Calculations on an O atom (bonded to 1 In and 2 Ga; 3.65 Å from the defect) at an O vacancy (charge +2; the missing O was bonded to 3 Ga; nearest metals Ga at 1.9 Å, Ga at 2.2 Å, Ga at 2.8 Å, Ga at 3.0 Å and Ga at 3.3 Å) in amorphous In-Ga oxide (In:Ga = 1:5) with HSE06 on r2SCAN geometries (remark: such values missed their lab check; a learned potential made the glass; includes a lasting rearrangement of the glass) yield a NQCC C_Q for ¹⁷O of 5.45 MHz.